DFT results

With r2SCAN meta-GGA, we obtain for melt-quenched Al2O3 thin film on CsCl-type ScAl(110) (overlayer of 51 atoms/nm², configurational average (n = 2), 128 Å² surface supercell) (remark: a learned potential made the layer; the bare face reconstructs in this cell) an average adsorbate–substrate Al–Al bond length of 2.75 Å, an average interfacial Al-O bond length (added atoms to substrate) of 1.91 Å, an average interfacial Sc-Al bond length (added atoms to substrate) of 2.99 Å and an average interfacial Sc-O bond length (added atoms to substrate) of 2.18 Å. With r2SCAN meta-GGA, we obtain for Al-terminated θ-CuAl2(100) under a thin melt-quenched Al2O3 layer (layer of 52 atoms per nm², mean of 2 samples, cut with its top layer 1.09 Å above the next (Al) layer, 115 Å² surface cell) (remark: a learned potential made the layer; the bare face reconstructs in this cell) an average adsorbate–substrate Al–Al bond length of 2.77 Å and an average interfacial Al-O bond length (added atoms to substrate) of 1.83 Å.